{"compound": "bare Cu(111) versus amorphous HfO2 with 6.7 OH per nm²", "system": "initial uptake of HfCl4 with no inhibitor, precursor at 10 Pa", "method": "transition-state theory on optB88-vdW//r2SCAN+rVV10 (no better than guessing on published processes)", "remark": "r2SCAN+rVV10 missed its lab check on sticking probabilities; first steps on ideal surfaces, not a film's selectivity; one patch of a glass that a learned potential made; the limits are for a further step that takes 1 s or no time; this approach missed its lab check on selectivity; uptake on HfO2 may be too high", "lower limit of log10 r_uptake(Cu(111)) − log10 r_uptake(HfO2) at 150 °C": -8.1, "lower limit of log10 r_uptake(Cu(111)) − log10 r_uptake(HfO2) at 250 °C": -9.6, "lower limit of log10 r_uptake(Cu(111)) − log10 r_uptake(HfO2) at 350 °C": -10.6, "maximum log10 ratio of uptake rates, Cu(111) over HfO2, at 150 °C (upper bound)": 0.0, "maximum log10 ratio of uptake rates, Cu(111) over HfO2, at 250 °C (upper bound)": 0.0, "maximum log10 ratio of uptake rates, Cu(111) over HfO2, at 350 °C (upper bound)": 0.0}